Simulation summary

Q: What does LAK on r²SCAN geometries give for a Zn atom (bonded to 4 O at 1.89 to 2.07 Å) in amorphous In-Zn oxide (In:Zn = 5:1) (defect-free, quenched sample 4) (remark: such values missed their lab check; a learned potential made the glass)?
A: The ⁶⁷Zn quadrupole coupling constant (C_Q) is -23.7 MHz.

Task: estimate the HSE06 on r²SCAN geometries result for a Zn atom (bonded to 4 O; 2.57 Å from the defect) at interstitial H (charge -1; as a hydroxyl; nearest metals Zn at 2.4 Å, Zn at 2.4 Å, Zn at 2.5 Å, Zn at 2.6 Å and Zn at 2.6 Å) in indium zinc oxide (amorphous, 1 In per 5 Zn) (remark: such values missed their lab check; a learned potential made the glass; it may ionize in a larger cell; metals trap two of the electrons, and in HSE06 such forms are almost never as stable as charge +1; includes a lasting rearrangement of the glass).
Answer: ⁶⁷Zn quadrupole coupling constant (C_Q) 21.0 MHz

Task: estimate the r2SCAN meta-GGA result for a Zn atom (bonded to 4 O; 2.39 Å from the defect) at an O vacancy holding one H (charge -1; as H on metal; the missing O was bonded to 2 Ga and 2 Zn; nearest metals Ga at 1.6 Å, Ga at 2.1 Å, Zn at 2.4 Å, Zn at 3.3 Å and Zn at 3.4 Å) in amorphous Ga-Zn oxide (Ga:Zn = 2:1) (remark: such values missed their lab check; a learned potential made the glass; metals trap two of the electrons; includes a lasting rearrangement of the glass).
Answer: ⁶⁷Zn quadrupole coupling constant (C_Q) -23.2 MHz and quadrupolar asymmetry 0.64

Q: What does HSE06 on r²SCAN geometries give for a Zn atom (bonded to 4 O; 3.07 Å from the defect) at an O vacancy (charge +2; the missing O was bonded to 1 Ga and 2 Zn; nearest metals Zn at 1.7 Å, Ga at 2.6 Å, Zn at 3.1 Å, Zn at 3.2 Å and Ga at 3.3 Å) in gallium zinc oxide (amorphous, 1 Ga per 2 Zn) (remark: such values missed their lab check; a learned potential made the glass)?
A: The ⁶⁷Zn quadrupole coupling constant (C_Q) is 18.2 MHz.

Q: What does r2SCAN meta-GGA give for a Zn atom (bonded to 4 O; 2.59 Å from the defect) at an O vacancy with one H 4.1 Å away (charge -1; as H on metal; the missing O was bonded to 1 In and 3 Zn; the metals nearest to the vacant site are In at 1.4 Å, Zn at 1.8 Å, Zn at 2.1 Å, Zn at 2.7 Å and Zn at 3.3 Å) in indium zinc oxide (amorphous, 1 In per 3 Zn) (remark: such values missed their lab check; a learned potential made the glass; it may ionize in a larger cell; metals trap two of the electrons, and in HSE06 such forms are almost never as stable as charge +1; the sign means little, as η is near 1)?
A: The ⁶⁷Zn quadrupole coupling constant (C_Q) is 22.9 MHz and the quadrupolar asymmetry is 0.98.

Q: What does LAK on r²SCAN geometries give for a Zn atom (bonded to 3 O at 1.84 to 1.96 Å) in a-InGaZnO (In:Ga:Zn = 1:2:1) (pristine, quenched model 8) (remark: such values missed their lab check; a learned potential made the glass)?
A: The ⁶⁷Zn quadrupole coupling constant (C_Q) is 54.7 MHz.

Task: estimate the LAK on r²SCAN geometries result for a Zn atom (bonded to 4 O at 1.93 to 2.03 Å) in a-InGaZnO (In:Ga:Zn = 5:1:6) (pristine, quenched model 7) (remark: such values missed their lab check; a learned potential made the glass).
Answer: ⁶⁷Zn quadrupole coupling constant (C_Q) 22.7 MHz

Task: estimate the LAK on r²SCAN geometries result for a Zn atom (bonded to 5 O; 2.73 Å from the defect) at two interstitial H from a split H2 (charge 0; as one H on metal and a hydroxyl; the metals nearest to either H are Zn at 1.6 Å, Ga at 2.4 Å, Zn at 2.5 Å, Ga at 2.6 Å and Zn at 2.7 Å) in low-density a-InGaZnO4 (ρ = 5.53 g/cm³) (remark: such values missed their lab check; a learned potential made the glass).
Answer: ⁶⁷Zn quadrupole coupling constant (C_Q) -22.6 MHz

Task: estimate the r2SCAN meta-GGA result for a Zn atom (bonded to 3 O; to 4 O without the defect; 2.43 Å from the defect) at an O vacancy holding two H (charge +2; as one H on metal and a hydroxyl; the missing O was bonded to 4 Zn; nearest metals Zn at 1.9 Å, Zn at 2.0 Å, Zn at 2.4 Å, Zn at 2.7 Å and Zn at 3.5 Å) in gallium zinc oxide (amorphous, 1 Ga per 5 Zn) (remark: such values missed their lab check; a learned potential made the glass).
Answer: ⁶⁷Zn quadrupole coupling constant (C_Q) 45.6 MHz and quadrupolar asymmetry 0.61

Q: What does r²SCAN with semicore states give for a Zn atom (bonded to 4 O at 1.93 to 1.99 Å) in a-InGaZnO (In:Ga:Zn = 2:1:3) (pristine, quenched model 4) (remark: such values missed their lab check; a learned potential made the glass)?
A: The ⁶⁷Zn quadrupole coupling constant (C_Q) is -10.2 MHz.

Q: What does r2SCAN meta-GGA give for a Zn atom (bonded to 4 O; 3.85 Å from the defect) at an O vacancy holding two H (charge +2; as one H on metal and a hydroxyl; the missing O was bonded to 3 Ga; nearest metals Ga at 1.9 Å, Ga at 2.0 Å, Ga at 2.1 Å, Zn at 3.0 Å and Ga at 3.1 Å) in amorphous Ga-Zn oxide (Ga:Zn = 5:1) (remark: such values missed their lab check; a learned potential made the glass; the sign means little, as η is near 1)?
A: The ⁶⁷Zn quadrupole coupling constant (C_Q) is -22.0 MHz and the quadrupolar asymmetry is 0.93.

Q: What does r²SCAN with semicore states give for a Zn atom (bonded to 4 O at 1.90 to 2.06 Å) in amorphous In-Ga-Zn oxide (In:Ga:Zn = 1:4:1) (defect-free, quenched sample 4) (remark: such values missed their lab check; a learned potential made the glass)?
A: The ⁶⁷Zn quadrupole coupling constant (C_Q) is 22.6 MHz.

Task: estimate the LAK on r²SCAN geometries result for a Zn atom (bonded to 4 O; 3.27 Å from the defect) at an O vacancy holding two H (charge 0; as two H on metals; the missing O was bonded to 1 In, 1 Ga and 1 Zn; nearest metals Ga at 1.7 Å, Zn at 2.1 Å, In at 2.2 Å, Zn at 3.4 Å and Ga at 3.5 Å) in a-InGaZnO (In:Ga:Zn = 2:1:2) (remark: such values missed their lab check; a learned potential made the glass).
Answer: ⁶⁷Zn quadrupole coupling constant (C_Q) -20.4 MHz

Q: What does HSE06 on r²SCAN geometries give for a Zn atom (bonded to 4 O and 1 H; to 5 O without the defect; 2.21 Å from the defect) at an O vacancy holding two H (charge +2; as one H on metal and a hydroxyl; the missing O was bonded to 2 In and 2 Zn; nearest metals Zn at 2.2 Å, In at 2.2 Å, Zn at 2.3 Å, In at 2.6 Å and In at 2.9 Å) in indium zinc oxide (amorphous, 2 In per 1 Zn) (remark: such values missed their lab check; a learned potential made the glass; includes a lasting rearrangement of the glass)?
A: The ⁶⁷Zn quadrupole coupling constant (C_Q) is 18.1 MHz.

Task: estimate the LAK on r²SCAN geometries result for a Zn atom (bonded to 4 O; 3.44 Å from the defect) at an O vacancy holding two H (charge 0; as two H on metals; the missing O was bonded to 2 In and 1 Ga; nearest metals Ga at 1.8 Å, In at 2.1 Å, In at 2.5 Å, Ga at 3.0 Å and Zn at 3.0 Å) in amorphous In-Ga-Zn oxide (In:Ga:Zn = 2:3:1) (remark: such values missed their lab check; a learned potential made the glass).
Answer: ⁶⁷Zn quadrupole coupling constant (C_Q) 6.6 MHz

Task: estimate the HSE06 on r²SCAN geometries result for a Zn atom (bonded to 3 O and 1 H; to 4 O without the defect; 1.82 Å from the defect) at an O vacancy with one H 2.2 Å away (charge -1; as H on metal; the missing O was bonded to 3 Ga; the metals nearest to the vacant site are Ga at 1.6 Å, Ga at 1.6 Å, Ga at 2.5 Å, Ga at 3.2 Å and Ga at 3.3 Å) in amorphous In-Ga-Zn oxide (In:Ga:Zn = 1:3:2) (remark: such values missed their lab check; a learned potential made the glass; metals trap two of the electrons, and in HSE06 such forms are almost never as stable as charge +1).
Answer: ⁶⁷Zn quadrupole coupling constant (C_Q) 28.4 MHz